Calculated properties

Q: What does r2SCAN molecular dynamics give for the recoil ejection of F from the surface of F-modified α-Al<sub>2</sub>O<sub>3</sub>(0001) (O → 2 F, 2.9 nm⁻², from the bare surface) (10.07 eV F recoil perpendicular to and away from the surface, site 0.32 Å below the outermost atom, 2 F–Al surface bonds, cell area 1.37 nm², 0 K, one run) (remark: the fragment may still share charge with the slab where its flight was stopped)?
A: The magnetic moment from the spin density inside the F's atomic spheres at a simulation time of 5.44 fs is 0.00 μ_B, the magnetic moment from the spin density inside the F's atomic spheres at a simulation time of 11.45 fs is 0.00 μ_B, the magnetic moment from the spin density inside the F's atomic spheres at a simulation time of 17.13 fs is 0.00 μ_B, the magnetic moment from the spin density inside the F's atomic spheres at a simulation time of 24.88 fs is 0.00 μ_B, the magnetic moment from the spin density inside the F's atomic spheres at a simulation time of 33.71 fs is 0.00 μ_B and the magnetic moment from the spin density inside the F's atomic spheres at a simulation time of 41.86 fs is 0.00 μ_B.

Task: estimate the r2SCAN molecular dynamics result for the recoil ejection of F from the surface of α-cristobalite SiO<sub>2</sub> (101) face, 4.9 single silanols per square nanometre, after adding 0.6 HF units per square nanometre (8.628 eV primary knock-on atom F, 1.62 Å deeper than the outermost atom, 1 F–Si bond to the slab, directed along the normal toward vacuum, 1.63 nm² cell, 0 K, one simulation).
Answer: magnetic moment from the spin density inside the F's atomic spheres at a simulation time of 5.99 fs 0.00 μ_B, magnetic moment from the spin density inside the F's atomic spheres at a simulation time of 12.99 fs 0.00 μ_B, magnetic moment from the spin density inside the F's atomic spheres at a simulation time of 19.84 fs 0.00 μ_B, magnetic moment from the spin density inside the F's atomic spheres at a simulation time of 30.34 fs 0.27 μ_B, magnetic moment from the spin density inside the F's atomic spheres at a simulation time of 39.34 fs 0.35 μ_B and magnetic moment from the spin density inside the F's atomic spheres at a simulation time of 51.34 fs 0.31 μ_B